{"compound": "baddeleyite-type HfO2", "system": "Lu–Al defect pair (Lu_Hf–Al_Hf), charge -1, spin 1/2, about C1 symmetry, nucleus: Lu with 7 O at 2.13 to 2.57 Å, part of the defect, 2.57 Å from the atom with the most spin", "method": "DD-PBE0 on HSE06 geometries", "remark": "this charge is never the stable one", "local spin population from Voronoi analysis [electrons]": 0.009}
{"compound": "beta-SiC", "system": "Ni-for-Si substitution (Ni_Si), 3C polytype, charge 0, spin 1, about Cs symmetry, nucleus: C with 3 Si at 1.88 to 1.90 Å and 1 Ni at 1.96 Å, 1.96 Å from the atom with the most spin", "method": "r²SCAN on HSE06 geometries", "local spin population from Voronoi analysis [electrons]": -0.027}